Simulation summary

With r2SCAN+rVV10, we obtain for a loss peak (mostly the O-H stretch of weakly hydrogen-bonded OH bonded to Si) in the infrared difference spectrum (after less before, reacting groups only, field normal to the surface, 20 cm-1 line width) of the step O-MoCl4* + H2O → O-MoCl3(OH)* + HCl (earlier: MoCl5 binds at O-H and loses Cl as HCl) on (101)-oriented alpha-cristobalite SiO2 with 4.9 Q3 Si-OH surface sites per nm² (computational cell 1.6 nm² in area) (remark: not checked against measurements; the product may have lower forms) an IIR lost per cell (one line of equal height) of 9.3 km/mol.